First-principles data

Task: estimate the MACE-MPA-0 (machine-learned potential) result for Ag3InTiSe4 [P-43m].
Answer: formation enthalpy -0.45 eV per atom